Calculated properties

Crystal & System & Functional & net number of unpaired spins at a separation of 1.1 Å & net number of unpaired spins at a separation of 1.2 Å & net number of unpaired spins at a separation of 1.3 Å & net number of unpaired spins at a separation of 1.4 Å & net number of unpaired spins at a separation of 1.5 Å & net number of unpaired spins at a separation of 1.6 Å \\
\hline
an isolated pair of neutral Si and Co atoms & lowest electronic state found, spin-unrestricted & scalar-relativistic r2SCAN & 1 & 1 & 1 & 1 & 1 & 1 \\